DFT results

| Crystal | Symmetry | Case | Method | Remark | Result |
|---|---|---|---|---|---|
| Sn2S3 | - | 2D form | TPSS | - | ionization energy 5.7 eV |
| SnInBr3(11-20) surface | R3c | 11.9 Å thick film | HISS | doubtful: it includes the strain energy of another functional's geometry | surface energy 0.1 J/m2 |
| KCO2H(100) surface | Cmcm | 5.8 Å thick film | HLE17 | - | electron affinity 3.2 eV |
| Co2CuRu2 | Cm | - | GGA-PBEsol | - | density of states within about 0.4 eV of the Fermi level 1.242 states/eV per atom; spin polarisation near the Fermi level -13.28 %; largest spin moment on one atom 1.349 μB |
| Cu8Au2Si | - | slab model of the (100) surface, about 13 Å thick, orientation given in the ordered crystal's axes, with silver in place of the outermost gold | HSE | - | theoretical band gap 0.0 eV |
| ordered Hf2CSi0.5Ge0.5(11-20) surface | P-6m2 | 4.9 Å thick film | HSE | - | work function 3.3 eV |
| Ca4Al6O13 | I-43m | Ti substituting for Ca, 1 in 8 | DD-RSH-CAM | - | theoretical gap between filled and empty levels 4.072 eV; net spin moment of the cell 2 μB; largest spin moment on one atom 1.723 μB |
| Au5AgPd3Mn2 | Cm | - | PET-OMat-S (machine-learned potential) | - | volume 17 Å³/atom |
| IrAsTe | P21/c | (001) surface, 9.3 Å film | r²SCAN | - | surface energy 1.0 J/m2 |
| AgCa2Si3 | Fmmm | silicon-site tin (Sn_Si) (site 2 of 2), substituted fraction x = 1/12 | PET-OMat-S (machine-learned potential) | - | substitution energy 0.5 eV |
| Sc2LaMg9 | C2/m | neutral scandium monovacancy (V_Sc), relative to the pure elements, supercell of 36 atoms | PET-OMAD-S (machine-learned potential) | - | defect formation energy 1.6 eV |
| Co5Mn(101) surface | P4/mmm | 4.7 Å thick film | DFT-LDA | - | net moment 1.9 μB/atom |